Simulation summary

formula  symmetry  system  theory  net spin moment [μB/atom]
ordered CrSeCl0.5I0.5  Pmm2, orthorhombic  +3% (001) biaxial strain  HSE12s  1.00